Computed values

With r²SCAN, we obtain for Zr4ON3 (space group Cmmm) a mass per unit volume of 7.25 g/cc, a ΔE vs. competing phases of 78 meV/atom, an atomisation energy per atom of 7.11 eV/atom and a DOS at E_F of 0.34 per eV per atom.

Calculations on α-thorium disilicide with r²SCAN yield an average energy of a set of vacancies of 0.77 eV.

With r²SCAN+rVV10, we obtain for Pb6GeO8 (space group F-43m) a V/N of 20.5 Å3/atom.

Calculations on the (110) G-phase Ni16Sc6Ge7 surface with r²SCAN yield a γ_surf of 1.76 J/m².